formula & space group & case & functional & computed smallest direct gap [eV] \\
\hline
Mg$_3$Ga$_2$O$_6$ & R3m, no. 160 & using the Mg$_3$In$_2$O$_6$ cell parameters & GW (G₀W₀@HSE06) & 3.852 \\